r²SCAN run on Sc3CBi [Pm-3m] finished: r²SCAN fraction of the positive part of CTE(300 K) compensated by modes with γ_i < 0 = 0.00 %, direction-averaged CLTE at room temperature (full QHA with r2SCAN) = 10.9 ×10⁻⁶ K⁻¹